Formula	System	Theory	Remark	Result
bixbyite Sc2O3	complex formed by substitutional N on the O site and substitutional Mg on the Sc site, charge 0, on the Sc site with 6 O at 2.08 to 2.16 Å, atom: Sc with 1 N at 2.04 Å and 5 O at 2.05 to 2.13 Å, 2.0 Å from the defect	HSE06 ΔSCF on r²SCAN geometries	such values missed their lab check, which had only other elements	scandium 2p core-electron binding energy minus its value at the same site in the defect-free lattice -1.00 eV; Sc 2p core-level binding energy shift relative to the average over Sc sites in the perfect crystal -1.03 eV
4H-SiC	complex formed by a C self-interstitial and substitutional Sc on the Si site, 4H polytype, charge -1, on the Si site with 4 C at 1.88 to 1.89 Å and the C site with 4 Si at 1.89 Å, atom: Sc with 6 C at 2.10 to 2.72 Å, part of the defect	PBEsol ΔSCF on r²SCAN geometries	such values missed their lab check, which had only other elements	Sc 2p XPS chemical shift vs. Sc on the Si site (q = -1) -0.90 eV